First-principles data

According to DFT (r2SCAN), amorphous aluminum-tin-zinc oxide with a cation ratio of Al:Sn:Zn = 1:2:4 (remark: a learned potential made the glass; not checked against measurements) has a fraction of tin atoms in 5-fold coordination of 29 %, a fraction of tin atoms in 6-fold coordination of 70 % and a fraction of tin atoms in 7-fold coordination of 1 %.